Simulation summary

We ran AK13 on SrAl₂Se₂Te₂ (space group Cccm, No. 66) and found that its calculated widest gap near the Fermi level is 3.047 eV and its calculated gap between filled and empty levels is 3.047 eV. We ran DFT (PBEsol) on In substituting for Si in CsSiP2O7F (space group P21) (1 in 4) and found that its calculated widest gap near the Fermi level is 5.026 eV and its calculated gap between filled and empty levels is 0.000 eV. When Sr substituting for Rb in RbK2Bi (space group Fm-3m) (1 in 8) is calculated with HSE06 hybrid DFT, the calculated widest gap near the Fermi level is 0.287 eV and the largest spin moment on one atom is 0.060 μB. When Sc₂GaAl₂N₅ (space group R-3m, No. 166) is calculated with r2SCAN+D3(BJ), the calculated widest gap near the Fermi level is 1.595 eV and the calculated gap between filled and empty levels is 1.595 eV. When Ba₂P₇I (space group P2₁/m, No. 11) is calculated with HSE06 hybrid DFT, the calculated widest gap near the Fermi level is 2.505 eV and the calculated gap between filled and empty levels is 2.505 eV. We ran DFT (PBEsol) on B incorporated on the Ge sublattice (B_Ge) (site 2 of 3) in Ge₃Zr₂TiO₉ (space group P3, No. 143) (1 in 9) and found that its calculated widest gap near the Fermi level is 2.055 eV and its calculated gap between filled and empty levels is 0.185 eV. We ran HSE06 hybrid DFT on O incorporated on the N sublattice (O_N) (next to 2 Ga and 2 In) in InGa₄N₅ (space group Imm2, No. 44) (1 in 15) and found that its calculated widest gap near the Fermi level is 1.850 eV and its calculated gap between filled and empty levels is 0.000 eV. When In0.20Ga0.80N (alloy, P63mc) is measured, the band gap is 2.4 eV (film, 298 K, n-type, corrected for Fermi energy using interpolated electron mass, resonant Raman scattering). When Pt incorporated on the Au sublattice (Pt_Au) in AuPO₄ (space group C2/c, No. 15) (1 in 6) is calculated with HSE06 hybrid DFT, the calculated widest gap near the Fermi level is 1.846 eV, the calculated gap between filled and empty levels is 1.846 eV, the net spin moment of the cell is 1 μB and the largest spin moment on one atom is 0.547 μB. When Cd incorporated on the Ni sublattice (Cd_Ni) in O1-NiO₂ (space group P-3m1, No. 164) (16.7% Cd) is calculated with HSE06+D3(BJ), the calculated widest gap near the Fermi level is 1.085 eV, the calculated gap between filled and empty levels is 1.085 eV, the net spin moment of the cell is 2 μB and the largest spin moment on one atom is 0.316 μB. We ran HSE06 hybrid DFT on SrHOCl (space group P6₃mc, No. 186) and found that its calculated widest gap near the Fermi level is 6.588 eV and its calculated gap between filled and empty levels is 6.588 eV. When As incorporated on the Se sublattice (As_Se) (site 3 of 10) in a sheet of Hf₂Sn₂PtSe₁₀ (5% As) is calculated with HSE06 hybrid DFT, the calculated widest gap near the Fermi level is 0.998 eV, the calculated gap between filled and empty levels is 0.000 eV and the largest spin moment on one atom is 0.156 μB. We ran HSE06 hybrid DFT on a neutral Hf vacancy (V_Hf) (site 3 of 3) in a sheet of Hf₃ZrS₂Se₆ (36-atom cell) and found that its calculated widest gap near the Fermi level is 1.801 eV and its calculated gap between filled and empty levels is 1.801 eV. When B substituting for C in CN (space group Pnnm) (1 in 16) is calculated with LAK, the calculated widest gap near the Fermi level is 3.870 eV and the calculated gap between filled and empty levels is 0.000 eV. When RbLiMoO₄ (space group Cc, No. 9) is calculated with HSE06 hybrid DFT, the calculated widest gap near the Fermi level is 6.252 eV and the calculated gap between filled and empty levels is 6.252 eV. When In₄GaAl₂As₇ (space group P1, No. 1) is calculated with HSE03, the calculated widest gap near the Fermi level is 0.980 eV and the calculated gap between filled and empty levels is 0.980 eV. When Y₂ZnO₄ (space group C2/m, No. 12) is calculated with WC, the calculated widest gap near the Fermi level is 3.194 eV and the calculated gap between filled and empty levels is 3.194 eV.